We ran SevenNet-0 (machine-learned potential) on Nb substituting for Ti (site 1 of 2) in Ti2VMoC4 (R3m) (1 in 8) (remark: doubtful: the cells may differ in a second way, such as a distortion that only some of them made, so their differences needn't come from the stated change) and found that its energy of substitution is 0.47 eV.
When the point defect Zn_Ga (site 3 of 3) in Ga3Al3P4As2 (Cm, monoclinic) (on 1 of 9 sublattice sites) is calculated with PET-MAD-S 1.6+D3(BJ) (machine-learned potential), the energy of substitution is 0.66 eV.
We ran HSE06 on Ti substituting for Mo in Hf2MoZn2 (Cmmm) (1 in 7) and found that its energy of substitution is -0.04 eV.
We ran PET-OMAD-S+D3(BJ) (machine-learned potential) on the point defect P_Te in wurtzite ZnTe (P63mc, hexagonal) (on 1 of 18 sublattice sites) and found that its energy of substitution is 0.68 eV.
We ran PET-OMat-S (machine-learned potential) on the point defect Ga_Al (site 1 of 2) in CuAl3 (I4/mmm, tetragonal) (on 1 of 24 sublattice sites) and found that its energy of substitution is 0.09 eV.
When the point defect W_Sc in Sc2NO (R-3m, rhombohedral) (on 1 of 26 sublattice sites) is calculated with PET-OMAD-S (machine-learned potential), the energy of substitution is 4.37 eV.
We ran PET-OMAD-S (machine-learned potential) on the point defect Bi_Y in Y2Pd9Te (P4/mmm, tetragonal) (on 1 of 4 sublattice sites) and found that its energy of substitution is 2.42 eV.
When the point defect Ti_Fe (next to 2 Fe and 6 Si) in Fe2Si (P-3m1, trigonal) (on 1 of 24 sublattice sites) is calculated with PET-OMat-S (machine-learned potential), the energy of substitution is 0.44 eV.